First-principles data

crystal; space group; system; theory; remark; result
Li3Fe3OF7; Cc; -; PBE+U; -; "lattice constant a 10.65 Å; lattice constant b 6.089 Å; lattice constant c 10.65 Å; β of the conventional cell 108.9 °"
KNaH₂S₂; No. 6; -1% (001) biaxial strain; DFT-PBE; doubtful; lattice constant a 4.184 Å